Calculated properties

According to Tersoff (force field), SiGe (space group Imm2) (-1.6% uniaxial strain along [100]) has a volume of 21 Å³ per atom. According to DFT (PBE), NbRuO$_{4}$ (space group Cmmm) has a volume of 11 Å³ per atom.